Q: What does DFT (PBE) give for the (111) surface of IrBa2 in Fm-3m, no. 225?
A: The work function is 2.1 eV.

Task: estimate the r2SCAN meta-GGA result for the (112) surface of Ni2BaB2C in I4/mmm, no. 139 (spin polarization neglected).
Answer: surface energy 0.6 J/m²